Formula; Space group; Method; Result
NaGe2N3; Cmc21; HSE06; calculated smallest direct band-gap energy Eg,dir 4.13 eV
LaAgTi2O6; R32; HSE06; "calculated smallest direct band-gap energy Eg,dir 3.06 eV; calculated density 6.30 g/cm3; decomposition energy (negative if stable) 66 meV/atom"
Li2ZrN2 (lithium zirconium nitride); P-3m1; PBE; calculated smallest direct band-gap energy Eg,dir 2.38 eV
γ-iron(III) oxide-hydroxide; Cmc21; r2SCAN+U+rVV10; calculated smallest direct band-gap energy Eg,dir 2.36 eV